Crystal  Space group  System  Theory  Remark  Result
otherwise H-covered Si(110)  -  reaction SnCl3* + H* → SnCl2* + HCl(g) (elimination from an adsorbed fragment; the group's Cl leaves with the other site's H, and its Sn atom bonds to that site) at two bonded surface atoms (Ge-SnCl3 and Ge-H), 1.25 nm² cell  HSE06-D3(BJ)//r²SCAN+rVV10  its k-points omit Γ, so the gap may be too wide  computed electronic gap of the thin slab model with its surface states prior to the reaction step 2.44 eV; energy of the slab's highest occupied state with respect to vacuum prior to reaction -6.52 eV; E_LUMO of the slab vs. vacuum (before the step) -4.07 eV; computed post-reaction bandgap of the thin slab with surface states included and any volatile product desorbed 1.92 eV; vacuum-referenced highest occupied level of the reacted slab once any volatile product has desorbed -6.20 eV; E_LUMO of the reacted slab vs. vacuum (any gas-phase product removed) -4.28 eV
dissociation of adsorbed CH₃CH₂C into adsorbed CH₃CHC and H on Rh(100)  -  -  r²SCAN+rVV10//rev-vdW-DF2  the same calculation in rev-vdW-DF2 missed its lab check  forward activation barrier from the adsorbed reactant 0.57 eV
gaseous BCpMe2  -  name: (cyclopentadienyl)dimethylborane  binary-encounter-Bethe (BEB) theory on G0W0 levels//ωB97X-D3(BJ)  not checked against measurements  total electron-impact ionization cross section Q_ion(10 eV) 0.319 Å²; total electron-impact ionization cross section Q_ion(12 eV) 1.09 Å²; total electron-impact ionization cross section Q_ion(15 eV) 3.26 Å²; total electron-impact ionization cross section Q_ion(20 eV) 7.96 Å²; total electron-impact ionization cross section Q_ion(30 eV) 14.7 Å²; total electron-impact ionization cross section Q_ion(50 eV) 20.0 Å²
second transition state in the aqueous cleavage of the Si-O bond of Si(OH)3-OH by water  -  1 further explicit water, in pure water, associative path; at this point: Si-O breaks and 2 H transfers  B3LYP-D4/C-PCM  -  distance between the central Si and the leaving O 1.795 Å; unsigned wavenumber of the imaginary mode 612 cm^-1
clean Ir(100) surface after uptake of 6.8 S atoms/nm²  -  reaction H2S(g) → S(surface) + H2(g), 1.18 nm² cell  r²SCAN+rVV10  this method missed its lab check  mean energy of reaction for building up this coverage from zero -2.77 eV
ordered Hf₀.₅Zr₀.₅O₂  Pc, no. 7  tungsten atom occupying a hafnium lattice site (WHf), polar orthorhombic phase, Hf and Zr in alternate (001) planes, charge +1, spin 1/2, about C1 symmetry, nucleus: Zr with 7 O at 2.02 to 2.27 Å, 3.42 Å from the atom with the most spin  PBEsol on HSE06 geometries  not checked against measurements; the sign means little, as η is near 1  ⁹¹Zr quadrupole coupling constant CQ 25.0 MHz
one adsorbed Zn atom on the bare (10-10) surface of AlN  -  -  r²SCAN+rVV10  -  d_min(adatom–N) at the saddle point of the lowest-energy hopping path 2.66 Å; transition-state height above the clean surface's topmost atom, for the lowest-barrier hop 1.72 Å; Bader charge at the saddle point for the most favorable hop 0.00 e; Hirshfeld spin moment (absolute value) of the diffusing adatom at the top of the lowest hopping barrier 0.00 μB
MoI₄* → MoI₃* + I* on Mo(110) precovered with 3.6 C₂H₅/nm²  -  1.12 nm² cell  harmonic transition-state theory on rev-vdW-DF2  this method missed its lab check on clean surfaces' barriers; the barrier may be too high, as the path starts above the reactants' lowest state; the saddle has no imaginary mode on a rigid slab; the layer rearranges into a higher form than its reference, and a lower one may exist; may be too fast, as any rise to the separated fragments isn't counted  common logarithm of the reaction probability per surface collision from the gas phase at 300 °C, layer blocking not included 0.0
amorphous SiO₂ surface with 4.1 fluorine atoms per square nanometer  -  etch step (*O)2SiF2 + HF(g) → (*O)SiF3 + *OH (HF breaking the Si-O back bond; once the site has reacted with 1 HF), at the Si that starts bonded to F at 1.56, F at 1.57, O at 1.60 and O at 1.60 Å, whose 1.60 Å bond breaks, 1.45 nm² cell  HSE06-D3(BJ)//r²SCAN+rVV10 with a CCSD(T) cluster correction  not checked against measurements; one patch of a glass that a learned potential made; one site of one small amorphous model; the surface is metastable, as it has a lower form  ΔE_ads prior to reaction (< 0 when bound) -0.31 eV; relative energy of the product (separated reactants = 0) -0.34 eV
baddeleyite (zirconia)  -  germanium-germanium pair (GeZr–GeZr), charge 0, atom: Ge with 6 O at 1.87 to 2.28 Å, part of the defect  r²SCAN  -  Ge Bader charge q (ground state) 2.49 e
Si₄₀O₇₀ model of amorphous SiOₓ with x = 1.75  -  one HF molecule, at one cell's bottleneck, in a ring of 8 Si and 7 O atoms, centred 2.48 Å from the nearest atom of the undisturbed glass, closest contact H to O 1.66 Å, at the transition state  r²SCAN+rVV10  the glass is a bond-switching model  molecular Bader charge -0.04 e; bond length r of the molecule 0.948 Å; max. glass-atom displacement 0.19 Å; ΔE_strain of the amorphous host 0.11 eV
one Li adatom on 6% biaxially tensile-strained free-standing monolayer 1H-MoS₂ with two S vacancies, one on each face, as near as they can be  -  -  rev-vdW-DF2 on r²SCAN+rVV10 geometries  not checked against measurements  Eb for penetration through the sheet, from the landing site 1.69 eV